Computed values

PtPSe4 [C2/m]; r2SCAN+rVV10; exfoliation energy normalised by in-plane area: 21.8 meV Å⁻²; exfoliation energy: 79 meV atom⁻¹; exfoliation energy from a more stable stacking: 23.3 meV Å⁻²; monolayer DOS at EF: 0.48 per eV per atom; single-layer work function Φ: 4.90 eV
rhombohedral VZr3S8 [R-3m]; r2SCAN+rVV10; exfoliation energy normalised by in-plane area: 16.8 meV Å⁻²; exfoliation energy: 63 meV atom⁻¹; exfoliation energy from a more stable stacking: 19.3 meV Å⁻²; net magnetic moment of the monolayer: 1 μB per formula unit; geometric thickness of one layer (without vdW radii): 2.95 Å; single-layer strain on separation from the parent crystal: 0.0 %
MnS2 [P63mc]; r2SCAN+rVV10; exfoliation energy normalised by in-plane area: 19.6 meV Å⁻²; exfoliation energy: 63 meV atom⁻¹; ionisation energy of the monolayer: 5.94 eV; electron affinity (EA) of a single layer: 5.33 eV; geometric thickness of one layer (without vdW radii): 2.70 Å
FeTaSe4 [Pmn21]; r2SCAN+rVV10; exfoliation energy normalised by in-plane area: 22.4 meV Å⁻²; exfoliation energy: 75 meV atom⁻¹; monolayer DOS at EF: 0.18 per eV per atom; VB–CB overlap (monolayer): 0.08 eV; single-layer work function Φ: 5.25 eV
monoclinic CeGeI6 [C2/m]; r2SCAN+rVV10; exfoliation energy normalised by in-plane area: 13.6 meV Å⁻²; exfoliation energy: 88 meV atom⁻¹; ionisation energy of the monolayer: 6.41 eV
tetragonal CoSrSi [P4/nmm]; r2SCAN+rVV10; exfoliation energy normalised by in-plane area: 56.7 meV Å⁻²; exfoliation energy: 142 meV atom⁻¹; monolayer DOS at EF: 0.85 per eV per atom; single-layer work function Φ: 2.85 eV; geometric thickness of one layer (without vdW radii): 5.28 Å
monoclinic NiAg3Br8 [C2/m]; r2SCAN+U+rVV10; exfoliation energy normalised by in-plane area: 15.5 meV Å⁻²; exfoliation energy: 68 meV atom⁻¹; monolayer DOS at EF: 0.45 per eV per atom; single-layer work function Φ: 6.56 eV; net magnetic moment of the monolayer: 3.97 μB per formula unit
PtV2Se6 [C2/m]; r2SCAN+rVV10; exfoliation energy normalised by in-plane area: 25.1 meV Å⁻²; exfoliation energy: 83 meV atom⁻¹; monolayer DOS at EF: 0.19 per eV per atom; VB–CB overlap (monolayer): 0.57 eV; single-layer work function Φ: 5.17 eV
rhombohedral Sc2GeI2 [R-3m]; r2SCAN+rVV10; exfoliation energy normalised by in-plane area: 15.2 meV Å⁻²; exfoliation energy: 42 meV atom⁻¹; ionisation energy of the monolayer: 4.61 eV
ZrSe2I2 [C2/m]; r2SCAN+rVV10; exfoliation energy normalised by in-plane area: 13.0 meV Å⁻²; exfoliation energy: 60 meV atom⁻¹; ionisation energy of the monolayer: 6.08 eV
rhombohedral GeAs2Te4 [R-3m]; r2SCAN+rVV10; exfoliation energy normalised by in-plane area: 21.0 meV Å⁻²; exfoliation energy: 43 meV atom⁻¹; ionisation energy of the monolayer: 4.84 eV
monoclinic RhPt3Te8 [C2/m]; r2SCAN+rVV10; exfoliation energy normalised by in-plane area: 35.7 meV Å⁻²; exfoliation energy: 167 meV atom⁻¹; exfoliation energy from a more stable stacking: 36.0 meV Å⁻²; monolayer DOS at EF: 0.24 per eV per atom; single-layer work function Φ: 5.05 eV
TaNS [R-3m]; r2SCAN+rVV10; exfoliation energy normalised by in-plane area: 19.8 meV Å⁻²; exfoliation energy: 34 meV atom⁻¹; exfoliation energy from a more stable stacking: 20.6 meV Å⁻²
monoclinic PdNi3Se8 [C2/m]; r2SCAN+rVV10; exfoliation energy normalised by in-plane area: 23.3 meV Å⁻²; exfoliation energy: 85 meV atom⁻¹; exfoliation energy from a more stable stacking: 29.4 meV Å⁻²; ionisation energy of the monolayer: 5.30 eV
triclinic RaP2F12 [P1]; r2SCAN+rVV10; exfoliation energy normalised by in-plane area: 9.3 meV Å⁻²; exfoliation energy: 15 meV atom⁻¹; vacuum level difference between the two sides of the monolayer: 0.03 eV; geometric thickness of one layer (without vdW radii): 7.09 Å
tetragonal CoSrB [P4/nmm]; r2SCAN+rVV10; exfoliation energy normalised by in-plane area: 71.1 meV Å⁻²; exfoliation energy: 155 meV atom⁻¹; monolayer DOS at EF: 0.51 per eV per atom; single-layer work function Φ: 3.40 eV; geometric thickness of one layer (without vdW radii): 4.97 Å
MnTeS4 [P2/m]; r2SCAN+rVV10; exfoliation energy normalised by in-plane area: 18.6 meV Å⁻²; exfoliation energy: 70 meV atom⁻¹; ionisation energy of the monolayer: 5.45 eV
SrZnAsI [R-3m]; r2SCAN+rVV10; exfoliation energy normalised by in-plane area: 12.5 meV Å⁻²; exfoliation energy: 25 meV atom⁻¹; exfoliation energy from a more stable stacking: 12.9 meV Å⁻²; ionisation energy of the monolayer: 5.73 eV
TaRhTe4 [Pmn21]; r2SCAN+rVV10; exfoliation energy normalised by in-plane area: 23.3 meV Å⁻²; exfoliation energy: 93 meV atom⁻¹; single-layer work function Φ: 4.63 eV; geometric thickness of one layer (without vdW radii): 3.97 Å; bulk interlayer spacing: 6.66 Å
trigonal Gd2GeBr2 [P-3m1]; r2SCAN+rVV10; exfoliation energy normalised by in-plane area: 13.0 meV Å⁻²; exfoliation energy: 39 meV atom⁻¹; ionisation energy of the monolayer: 4.76 eV; electron affinity (EA) of a single layer: 4.33 eV; geometric thickness of one layer (without vdW radii): 6.75 Å
monoclinic ErO2H2Cl [P21/m]; r2SCAN+rVV10 (remark: 4f levels left out); exfoliation energy normalised by in-plane area: 50.6 meV Å⁻²; exfoliation energy: 91 meV atom⁻¹; ionisation energy of the monolayer: 7.62 eV; electron affinity (EA) of a single layer: 2.60 eV; geometric thickness of one layer (without vdW radii): 5.29 Å
monoclinic LaNI [C2/m]; r2SCAN+rVV10; exfoliation energy normalised by in-plane area: 14.4 meV Å⁻²; exfoliation energy: 36 meV atom⁻¹; exfoliation energy from a more stable stacking: 14.7 meV Å⁻²
monoclinic FeSbO2At [P21/m]; r2SCAN+rVV10; exfoliation energy normalised by in-plane area: 19.7 meV Å⁻²; exfoliation energy: 56 meV atom⁻¹; ionisation energy of the monolayer: 4.38 eV; electron affinity (EA) of a single layer: 4.10 eV
triclinic C18H10CuN4O4 [P-1]; r2SCAN+rVV10; exfoliation energy normalised by in-plane area: 33.3 meV Å⁻²; exfoliation energy: 25 meV atom⁻¹; ionisation energy of the monolayer: 4.34 eV; electron affinity (EA) of a single layer: 2.72 eV; geometric thickness of one layer (without vdW radii): 19.29 Å
rhombohedral Cd3PbCl8 [R-3m]; r2SCAN+rVV10; exfoliation energy normalised by in-plane area: 11.7 meV Å⁻²; exfoliation energy: 53 meV atom⁻¹; ionisation energy of the monolayer: 7.46 eV
orthorhombic IrSr2Ba [Cmcm]; r2SCAN+rVV10; exfoliation energy normalised by in-plane area: 42.8 meV Å⁻²; exfoliation energy: 228 meV atom⁻¹; monolayer DOS at EF: 0.38 per eV per atom; single-layer work function Φ: 2.76 eV; geometric thickness of one layer (without vdW radii): 4.68 Å
monoclinic RhSe4 [P21/c]; r2SCAN+rVV10; exfoliation energy normalised by in-plane area: 22.7 meV Å⁻²; exfoliation energy: 75 meV atom⁻¹; exfoliation energy from a more stable stacking: 23.8 meV Å⁻²; monolayer DOS at EF: 0.43 per eV per atom; single-layer work function Φ: 5.57 eV
CaSnS2 [P21/m]; r2SCAN+rVV10; exfoliation energy normalised by in-plane area: 36.7 meV Å⁻²; exfoliation energy: 76 meV atom⁻¹; ionisation energy of the monolayer: 4.29 eV
triclinic NbKH2Cl8 [P-1]; r2SCAN+rVV10; exfoliation energy normalised by in-plane area: 10.7 meV Å⁻²; exfoliation energy: 39 meV atom⁻¹; ionisation energy of the monolayer: 8.23 eV; electron affinity (EA) of a single layer: 5.52 eV
orthorhombic GaLiCs2P2 [Ibam]; r2SCAN+rVV10 (remark: The free layer's ionisation energy lies outside the usual range, so it may be wrong); exfoliation energy normalised by in-plane area: 19.7 meV Å⁻²; exfoliation energy: 64 meV atom⁻¹; ionisation energy of the monolayer: 1.32 eV; electron affinity (EA) of a single layer: 0.94 eV; geometric thickness of one layer (without vdW radii): 5.82 Å
monoclinic SnNiF4 [C2]; r2SCAN+U+rVV10; exfoliation energy normalised by in-plane area: 33.9 meV Å⁻²; exfoliation energy: 75 meV atom⁻¹; exfoliation energy E_exf with the layer frozen at its bulk geometry: 51.7 meV Å⁻²
rhombohedral CaSrN [R3m]; r2SCAN+rVV10; exfoliation energy normalised by in-plane area: 69.4 meV Å⁻²; exfoliation energy: 273 meV atom⁻¹; monolayer DOS at EF: 0.52 per eV per atom; vacuum level difference between the two sides of the monolayer: 0.10 eV; geometric thickness of one layer (without vdW radii): 2.62 Å